First-principles data

Within DFT (r2SCAN), O solute in Ag at 500 K is found to have a segregation free energy at grain boundaries (ΔF_seg) of -0.425 eV, a segregation energy at the most favorable site of -0.703 eV and a solute misfit volume of 13.2 Å3.

Within DFT (r2SCAN), S solute in Ni at 600 K is found to have a segregation free energy at grain boundaries (ΔF_seg) of -1.26 eV, a segregation energy at the most favorable site of -1.67 eV and a solute misfit volume of 1.85 Å3.

Sn solute in Cu at 600 K was studied in DFT (r2SCAN), where its segregation free energy at grain boundaries (ΔF_seg) equals -0.607 eV, its segregation energy at the most favorable site equals -1.01 eV and its solute misfit volume equals 10.6 Å3.

Within DFT (r2SCAN), H solute in Ag at 650 K is found to have a segregation free energy at grain boundaries (ΔF_seg) of 0.078 eV, a segregation energy at the most favorable site of -0.237 eV and a solute misfit volume of 3.13 Å3.

Au solute in Al at 550 K was studied in DFT (r2SCAN), where its segregation free energy at grain boundaries (ΔF_seg) equals -0.470 eV, its segregation energy at the most favorable site equals -0.527 eV and its solute misfit volume equals 0.616 Å3.

C solute in Ag at 550 K was studied in DFT (r2SCAN), where its segregation free energy at grain boundaries (ΔF_seg) equals -0.224 eV, its segregation energy at the most favorable site equals -0.491 eV and its solute misfit volume equals 10.6 Å3.

Within DFT (r2SCAN), Ba solute in Cu at 400 K is found to have a segregation free energy at grain boundaries (ΔF_seg) of -2.30 eV, a segregation energy at the most favorable site of -2.83 eV and a solute misfit volume of 25.4 Å3.

N solute in Cu at 900 K was studied in DFT (r2SCAN), where its segregation free energy at grain boundaries (ΔF_seg) equals -0.569 eV, its segregation energy at the most favorable site equals -0.872 eV and its solute misfit volume equals 9.88 Å3.

Pd solute in Cu at 850 K was studied in DFT (r2SCAN), where its segregation free energy at grain boundaries (ΔF_seg) equals -0.184 eV, its segregation energy at the most favorable site equals -0.374 eV and its solute misfit volume equals 4.03 Å3.

Tl in Cu at 400 K was studied in DFT (r2SCAN), where its segregation free energy at grain boundaries (ΔF_seg) equals -0.750 eV, its segregation energy at the most favorable site equals -1.13 eV and its solute misfit volume equals 12.2 Å3.

Zr in Ni at 800 K was studied in DFT (r2SCAN), where its segregation free energy at grain boundaries (ΔF_seg) equals -1.08 eV, its segregation energy at the most favorable site equals -1.24 eV and its solute misfit volume equals 9.91 Å3.

Within DFT (r2SCAN), Pd solute in Ag at 750 K is found to have a segregation free energy at grain boundaries (ΔF_seg) of -0.030 eV, a segregation energy at the most favorable site of -0.025 eV and a solute misfit volume of -3.04 Å3.

F solute in Al at 500 K was studied in DFT (r2SCAN), where its segregation free energy at grain boundaries (ΔF_seg) equals -0.723 eV, its segregation energy at the most favorable site equals -0.688 eV and its solute misfit volume equals 4.63 Å3.